Computed values

Compound  Symmetry  System  Method  Remark  Result
Al$_3$Nb intermetallic  I4/mmm  vacancies created by randomly removing Nb atoms, D0₂₂ structure, 12.0 defects per 100 lattice sites, i.e. 48% of the Nb sublattice, static lattice, directionally averaged  PBEsol + Kubo-Greenwood  not checked against measurements; unreliable and perhaps mostly an artifact, as the method gives even the perfect crystal a sizable resistivity; the host has few or slow carriers, so it may be off severalfold; a cell changed shape, which a film might not allow  residual (zero-temperature) resistivity 171 μΩ-cm; residual resistivity per unit defect concentration 14 μΩ cm per % of sites
tantalum carbide TaC  Fm$\bar{3}$m  tungsten atoms randomly occupying tantalum lattice sites, c = 2.9/100 per lattice site, or 6% relative to Ta sites only, static ions, directional average  LDA + Kubo-Greenwood on PBEsol geometries  not checked against measurements  residual (zero-temperature) resistivity 6.4 μΩ-cm; residual resistivity per unit defect concentration 2.2 μΩ cm per % of sites
RhAl  Pm-3m  randomly placed Rh atoms on Al sites, 2.8 per 100 lattice sites, or 6% of the Al sites, atoms at rest, averaged over directions  PBEsol + Kubo-Greenwood  not checked against measurements  residual (zero-temperature) resistivity 119 μΩ-cm; residual resistivity per unit defect concentration 42 μΩ cm per % of sites
Mo$_{80}$N$_{20}$ as a non-crystalline solid  -  generated by the melt-quench method, ionic motion neglected  r2SCAN + Kubo-Greenwood on PBEsol geometries  this method missed its lab check on glasses; a learned potential made the glass  ρ(T → 0) 126 μΩ-cm